DFT results

Calculations on LaYAg$_3$Zn (Cm) with SevenNet-l3i5 (machine-learned potential) yield a compression modulus of 61 GPa.
With DFT-PBEsol, we obtain for AuGaTe$_2$ (I$\bar{4}$2d) a compression modulus of 56 GPa.
With SevenNet-l3i5 (machine-learned potential), we obtain for B2 NiTi (under an applied pressure of 16 GPa) a compression modulus of 262 GPa. When NiTi (B2, Pm-3m) at ambient pressure is measured, the bulk modulus is 140 GPa.
Calculations on Ni$_5$Cu$_2$Sn (I4/mmm) with DFT-PBEsol yield a compression modulus of 195 GPa.